Within r2SCAN-D4/SMD//B3LYP-D4, the aqueous cleavage of the Si-H bond of SiH(GeH3)2-H (a cluster model of SiGe) by water (helped by H3PO4) (3 further explicit waters, etchant at 1 mol/L, direct path with no adduct) (remark: this method missed its lab check) is found to have a Gibbs free energy barrier at 25 °C (largest rise from the reactants or any preceding minimum) of 120.2 kJ mol⁻¹ and a log10 of the pseudo-first-order Eyring rate constant per bond in s⁻¹ at 25 °C and 1 mol/L etchant of -8.3.

Within r2SCAN-D4/SMD//B3LYP-D4, the wet-etch step in which aqueous HF2⁻ breaks the V-O bond of the V2O5 cluster model VO(OH)2-OVO(OH)2 (3 added explicit waters, c(etchant) = 1 mol/L, via initial addition of the new group to the metal) (remark: this method missed its lab check; the metal has fewer neighbors than in many solids, so may react far more easily than its film; the metal may hold too few waters; ωB97M-V's barriers on metals are below measured ones; forms with a further bridge, which can be much lower, were left out) is found to have a Gibbs free energy barrier at 25 °C (largest rise from the reactants or any preceding minimum) of 32.5 kJ mol⁻¹ and a log10 of the pseudo-first-order Eyring rate constant per bond in s⁻¹ at 25 °C and 1 mol/L etchant of 7.1.

the Y–O bond-breaking reaction between HF2⁻ and Y(OH)2(H2O)-OSi(OH)3 (yttrium silicate in the cluster approximation) under aqueous conditions (3 added explicit waters, c(etchant) = 1 mol/L, via initial addition of the new group to the metal) was studied in ωB97M-V/C-PCM//B3LYP-D4 (remark: this method missed its lab check; the metal has fewer neighbors than in many solids, so may react far more easily than its film; the metal may hold too few waters; ωB97M-V's barriers on metals are below measured ones; forms with a further bridge, which can be much lower, were left out), where its Gibbs free energy barrier at 25 °C (largest rise from the reactants or any preceding minimum) equals 33.2 kJ mol⁻¹ and its log10 of the pseudo-first-order Eyring rate constant per bond in s⁻¹ at 25 °C and 1 mol/L etchant equals 7.0.

Within r2SCAN-D4/SMD//B3LYP-D4, the aqueous cleavage of the Ge-O bond of GeH(SiH3)2-OH (a cluster model of SiGe) by HF (3 further explicit waters, etchant at 1 mol/L, associative path) (remark: this method missed its lab check) is found to have a Gibbs free energy barrier at 25 °C (largest rise from the reactants or any preceding minimum) of 51.6 kJ mol⁻¹ and a log10 of the pseudo-first-order Eyring rate constant per bond in s⁻¹ at 25 °C and 1 mol/L etchant of 3.8.

the aqueous oxidation of the Si-H bond of Si(GeH3)3-H (a SiGe cluster model) by H2O2 with NH3 (1 mol dm⁻³ preassociated etchant, 3 further water molecules treated explicitly, oxidation in more than one elementary step) was studied in PBE0-D3(BJ)/SMD//B3LYP-D4 (remark: this method missed its lab check), where its Gibbs free energy barrier at 25 °C (largest rise from the reactants or any preceding minimum) equals 103.9 kJ mol⁻¹ and its log10 of the pseudo-first-order Eyring rate constant per bond in s⁻¹ at 25 °C and 1 mol/L preassociated etchant equals -5.4.

Within PBE0-D3(BJ)/SMD//B3LYP-D4, the Si–Cl bond-breaking reaction in water between HF and the Si(SiH3)3–Cl cluster model of halogen-etched Si (4 additional explicit water molecules, 1 M etchant, direct pathway without an adduct, not the lowest path found) (remark: this method missed its lab check) is found to have a Gibbs free energy barrier at 25 °C (largest rise from the reactants or any preceding minimum) of 43.8 kJ mol⁻¹.

Zn–O cleavage by H2SO4(aq) in Zn(OH)(H2O)2–OZn(OH)(H2O)2 (In, Ga, Zn or Sn oxide model cluster, e.g. for IGZO or ITO) (3 more waters included explicitly, 1 mol dm⁻³ etchant with its components already associated, metal first takes up the new ligand) was studied in r2SCAN-D4/SMD//B3LYP-D4 (remark: this method missed its lab check; the metal has fewer neighbors than in many solids, so may react far more easily than its film; the metal may hold too few waters; ωB97M-V's barriers on metals are below measured ones; forms with a further bridge, which can be much lower, were left out), where its Gibbs free energy barrier at 25 °C (largest rise from the reactants or any preceding minimum) equals 26.2 kJ mol⁻¹ and its log10 of the pseudo-first-order Eyring rate constant per bond in s⁻¹ at 25 °C and 1 mol/L preassociated etchant equals 8.2.

the aqueous cleavage of the Si-Si bond of Si(SiH3)F2-SiH3 (a cluster model of silicon) by OH⁻ (1 further explicit water, etchant at 1 mol/L, associative path) was studied in PBE0-D3(BJ)/SMD//B3LYP-D4 (remark: this method missed its lab check; with so few waters the barrier may be far off), where its Gibbs free energy barrier at 25 °C (largest rise from the reactants or any preceding minimum) equals 39.4 kJ mol⁻¹ and its log10 of the pseudo-first-order Eyring rate constant per bond in s⁻¹ at 25 °C and 1 mol/L etchant equals 5.9.

Within PBE0-D3(BJ)/SMD//B3LYP-D4, the cleavage of the Si–Si bond in the Si cluster model Si(OH)3-SiH2F by aqueous F⁻ (3 additional explicit waters, etchant concentration 1 mol/L, associative mechanism, alternative to the lowest-energy path located) (remark: this method missed its lab check) is found to have a Gibbs free energy barrier at 25 °C (largest rise from the reactants or any preceding minimum) of 53.4 kJ mol⁻¹.

Within ωB97M-V/SMD//B3LYP-D4, the Si–Si cleavage step in silicon wet etching by aqueous HF with H3O⁺ (cluster model SiF3-SiH3) (associative reaction path, 1 M etchant as a preformed complex, 3 added explicit waters) (remark: this method missed its lab check) is found to have a Gibbs free energy barrier at 25 °C (largest rise from the reactants or any preceding minimum) of 135.5 kJ mol⁻¹ and a log10 of the pseudo-first-order Eyring rate constant per bond in s⁻¹ at 25 °C and 1 mol/L preassociated etchant of -11.0.

Within PBE0-D3(BJ)/SMD//B3LYP-D4, the aqueous cleavage of the Si-N bond of the silicon-rich nitride cluster model Si(SiH3)3-NHSiH3 by HF (associative attack at 1 molar etchant, with 3 more water molecules included explicitly) (remark: this method missed its lab check; ωB97M-V's Si-N barriers are far below those from measured etch rates) is found to have a Gibbs free energy barrier at 25 °C (largest rise from the reactants or any preceding minimum) of 62.8 kJ mol⁻¹ and a log10 of the pseudo-first-order Eyring rate constant per bond in s⁻¹ at 25 °C and 1 mol/L etchant of 1.8.

neutral aqueous hydrolysis of WO2(OH)–OWO2OH (a cluster mimicking WO3) at the W–O bond (hydrolysis, 1 extra explicit water, pure water) was studied in PBE0-D3(BJ)/SMD//B3LYP-D4 (remark: this method missed its lab check; the metal has fewer neighbors than in many solids, so may react far more easily than its film; the metal may hold too few waters; ωB97M-V's barriers on metals are below measured ones; forms with a further bridge, which can be much lower, were left out), where its Gibbs free energy barrier at 25 °C (largest rise from the reactants or any preceding minimum) equals 32.2 kJ mol⁻¹ and its lg(k/s⁻¹) per bond from Eyring theory in pure H2O at 25 °C equals 7.2.